Formula, Method, Result
InSe (0001) (P-6m2)/LuVO4 (100) heterostructure, r²SCAN+rVV10 with HSE06 band edges, valence-band edge of the film above that of the substrate 3.07 eV; conduction-band edge of the film above that of the substrate -0.249 eV
"In0.375Al0.5Ga0.125N–AlN heterointerface, pseudomorphic on GaN(0001)", HSE06 + SOC, conduction-band edge of the second layer above that of the first layer 1.90 eV; computed Eg(second layer) 5.08 eV